Computed values

Na3Pu2Se6Y in C2/m | r2SCAN+rVV10 | site moments (Pu) 4.81 μB
AsLaRu2Si in I4mm | r2SCAN meta-GGA | interband ε2 (3 eV) 11 | interband ε2 (5 eV) 10